Crystal, Symmetry, Theory, Average Hf-site bond length (8 nearest neighbors) [Å]
monoclinic HfI₂Se₂, C2/m, HSE06+D3, 2.843
monoclinic Br₂Hf₂HgI₂, C2/m, r²SCAN, 2.922